First-principles data

Na3Ni(CO3)(PO4) (P21/m, #11) by r2SCAN+U -> elastic constant (C44) 5.4 GPa, elastic constant (C55) 43.5 GPa, elastic constant (C66) 30.4 GPa, elastic constant (C15) 8.1 GPa, elastic constant (C25) 4.6 GPa, elastic constant (C35) 0.9 GPa
LaPd2Zn (R-3m, #166) by r2SCAN meta-GGA -> elastic constant (C11) 138 GPa, elastic constant (C12) 73.7 GPa, elastic constant (C13) 64.4 GPa, elastic constant (C33) 116 GPa, elastic constant (C44) 26.1 GPa, elastic constant (C14) 4.6 GPa
YFe2Al2B (P4/mmm) by r2SCAN meta-GGA -> elastic constant (C11) 262 GPa, elastic constant (C12) 25.2 GPa, elastic constant (C13) 45.0 GPa, elastic constant (C33) 216 GPa, elastic constant (C44) 84.3 GPa, elastic constant (C66) 68.9 GPa
Hf6CO (C2/m) by r2SCAN meta-GGA -> elastic constant (C44) 41.0 GPa, elastic constant (C55) 71.0 GPa, elastic constant (C66) 62.6 GPa, elastic constant (C15) 15.5 GPa, elastic constant (C25) -33.4 GPa, elastic constant (C35) 10.3 GPa
orthorhombic Ga2Se3 (Imm2) by r2SCAN+rVV10 -> elastic constant (C11) 101 GPa, elastic constant (C12) 6.5 GPa, elastic constant (C13) 22.7 GPa, elastic constant (C22) 80.3 GPa, elastic constant (C23) 25.0 GPa, elastic constant (C33) 52.9 GPa
LaNi4Pd (Cmmm, #65) by r2SCAN meta-GGA -> elastic constant (C11) 222 GPa, elastic constant (C12) 108 GPa, elastic constant (C13) 105 GPa, elastic constant (C22) 212 GPa, elastic constant (C23) 82.8 GPa, elastic constant (C33) 274 GPa
Cr4OF11 (P1, #1) by r2SCAN+U -> elastic constant (C44) 31.9 GPa, elastic constant (C55) 30.1 GPa, elastic constant (C66) 106 GPa, elastic constant (C14) 9.9 GPa, elastic constant (C15) -0.9 GPa, elastic constant (C16) -2.3 GPa
Ti2O(PO4)2 (P-1, #2) by r2SCAN meta-GGA -> elastic constant (C44) 24.3 GPa, elastic constant (C55) 41.7 GPa, elastic constant (C66) 23.7 GPa, elastic constant (C14) 3.0 GPa, elastic constant (C15) -33.0 GPa, elastic constant (C16) -10.2 GPa
Pt2SnS6 (C2/m, #12) by r2SCAN+rVV10 -> elastic constant (C46) 7.1 GPa
HfP2Se6 (Fdd2, #43) by r2SCAN+rVV10 -> elastic constant (C44) 6.7 GPa, elastic constant (C55) 0.0 GPa, elastic constant (C66) 10.6 GPa
NiRe2O8·4H2O (P-1) by r2SCAN+U+rVV10 -> elastic constant (C44) 17.5 GPa, elastic constant (C55) 13.1 GPa, elastic constant (C66) 21.7 GPa, elastic constant (C14) -2.5 GPa, elastic constant (C15) 2.1 GPa, elastic constant (C16) -8.6 GPa
NaMg(SO4)F (C2/c, #15) by r2SCAN meta-GGA -> elastic constant (C46) 6.8 GPa
Sc3Fe2Ge3 (Cmcm) by r2SCAN meta-GGA -> elastic constant (C44) 63.1 GPa, elastic constant (C55) 66.4 GPa, elastic constant (C66) 85.3 GPa
SrLa2O4 (Pnma, #62) by r2SCAN meta-GGA -> elastic constant (C44) 51.2 GPa, elastic constant (C55) 43.9 GPa, elastic constant (C66) 41.7 GPa
Sc2Co3Si5 (C2/c, #15) by r2SCAN meta-GGA -> elastic constant (C44) 93.3 GPa, elastic constant (C55) 88.1 GPa, elastic constant (C66) 105 GPa, elastic constant (C15) 6.7 GPa, elastic constant (C25) 5.3 GPa, elastic constant (C35) -3.9 GPa
Cr4RuIr (F-43m, #216) by r2SCAN meta-GGA -> elastic constant (C11) 460 GPa, elastic constant (C12) 221 GPa, elastic constant (C44) 171 GPa
Sr3Ag2Sn3 (Cmcm, #63) by r2SCAN meta-GGA -> elastic constant (C44) 24.2 GPa, elastic constant (C55) 32.0 GPa, elastic constant (C66) 27.0 GPa
Mg7Sn2Bi2 (Cmmm, #65) by r2SCAN meta-GGA -> elastic constant (C11) 64.2 GPa, elastic constant (C12) 8.1 GPa, elastic constant (C13) 12.9 GPa, elastic constant (C22) 89.7 GPa, elastic constant (C23) 31.6 GPa, elastic constant (C33) 59.5 GPa
BiAuS2 (R-3m) by r2SCAN+rVV10 -> elastic constant (C11) 57.0 GPa, elastic constant (C12) 34.5 GPa, elastic constant (C13) 59.5 GPa, elastic constant (C33) 172 GPa, elastic constant (C44) 1.7 GPa, elastic constant (C14) 2.7 GPa
ZrPd6Au5 (Cmmm, #65) by r2SCAN meta-GGA -> elastic constant (C11) 213 GPa, elastic constant (C12) 134 GPa, elastic constant (C13) 157 GPa, elastic constant (C22) 218 GPa, elastic constant (C23) 153 GPa, elastic constant (C33) 206 GPa
C7H9Cl4Hg2NO (P-1) by r2SCAN+rVV10 -> elastic constant (C45) 0.8 GPa, elastic constant (C46) -0.5 GPa, elastic constant (C56) 0.5 GPa
ScPd2In4 (P4/mmm, #123) by r2SCAN meta-GGA -> elastic constant (C11) 157 GPa, elastic constant (C12) 46.1 GPa, elastic constant (C13) 79.5 GPa, elastic constant (C33) 122 GPa, elastic constant (C44) 62.5 GPa, elastic constant (C66) 23.5 GPa
Hg2Ge2As3P (C2) by r2SCAN+rVV10 -> elastic constant (C46) -0.2 GPa
ScTiMo2C3 (Cm, #8) by r2SCAN meta-GGA -> elastic constant (C44) 117 GPa, elastic constant (C55) 88.1 GPa, elastic constant (C66) 127 GPa, elastic constant (C15) -24.0 GPa, elastic constant (C25) -15.4 GPa, elastic constant (C35) -20.4 GPa
Cs2MoO2S2 (C2/c, #15) by r2SCAN+rVV10 -> elastic constant (C11) 30.8 GPa, elastic constant (C12) 15.6 GPa, elastic constant (C13) 8.2 GPa, elastic constant (C22) 40.9 GPa, elastic constant (C23) 13.4 GPa, elastic constant (C33) 38.3 GPa
UGe2 (Cmmm, #65) by r2SCAN meta-GGA -> elastic constant (C11) 171 GPa, elastic constant (C12) 54.8 GPa, elastic constant (C13) 59.4 GPa, elastic constant (C22) 94.0 GPa, elastic constant (C23) 57.1 GPa, elastic constant (C33) 153 GPa
La2ScCrS6 (P21/c, #14) by r2SCAN meta-GGA -> elastic constant (C44) 52.4 GPa, elastic constant (C55) 36.2 GPa, elastic constant (C66) 48.4 GPa, elastic constant (C15) 0.4 GPa, elastic constant (C25) -0.2 GPa, elastic constant (C35) -0.9 GPa
GdMoO4F (P21/c, #14) by r2SCAN meta-GGA -> elastic constant (C44) 31.8 GPa, elastic constant (C55) 39.4 GPa, elastic constant (C66) 35.7 GPa, elastic constant (C15) -3.8 GPa, elastic constant (C25) 3.5 GPa, elastic constant (C35) -12.8 GPa
Mg6InBi (P4/mmm, #123) by r2SCAN meta-GGA -> elastic constant (C11) 72.8 GPa, elastic constant (C12) 30.8 GPa, elastic constant (C13) 28.7 GPa, elastic constant (C33) 76.2 GPa, elastic constant (C44) 19.5 GPa, elastic constant (C66) 24.9 GPa
BaLa2BeO5 (P21/c, #14) by r2SCAN meta-GGA -> elastic constant (C46) 3.6 GPa
FeV2(PO4)3 (P-1, #2) by r2SCAN+U -> elastic constant (C44) 63.0 GPa, elastic constant (C55) 54.4 GPa, elastic constant (C66) 54.8 GPa, elastic constant (C14) 1.8 GPa, elastic constant (C15) -7.1 GPa, elastic constant (C16) 6.2 GPa
TiCu4 (I4/m) by r2SCAN meta-GGA -> elastic constant (C16) -28.9 GPa